V7NbS14 (space group P-3), (01-11) face by r2SCAN -> γ_surf 0.49 J/m^2
ScCuS2 (space group P3m1), (01-11) face by r2SCAN (remark: may be polar) -> γ_surf 0.55 J/m^2
half-Heusler NiTiGe, (110) face, no spin by r2SCAN+rVV10 -> γ_surf 2.64 J/m^2
CNS2F5 (space group P-1), (10-1) surface by r2SCAN+rVV10 -> γ_surf 0.10 J/m^2
Co4FeMn3Sb2 (space group R-3m), (01-12) face by r2SCAN -> γ_surf 1.68 J/m^2
In3Ba4TlO10 (space group Pma2), (211) face by r2SCAN -> γ_surf 0.99 J/m^2
Ba12H5F19 (space group P-42m), (113) face by r2SCAN -> γ_surf 0.33 J/m^2
Hf3Ta2Si3N (space group P63/mcm), (20-21) surface by r2SCAN -> γ_surf 2.62 J/m^2
KBa3ZnTa3N8 (space group P21/c), (10-2) surface by r2SCAN -> γ_surf 1.12 J/m^2
Cu4PdCa (space group F-43m), (331) face by r2SCAN -> γ_surf 1.39 J/m^2
Nb9K4O16 (space group Fmm2), (100) face by r2SCAN -> γ_surf 0.24 J/m^2
NbLiSeS (space group R3m), (01-12) face by r2SCAN+rVV10 (remark: may be polar) -> γ_surf 1.28 J/m^2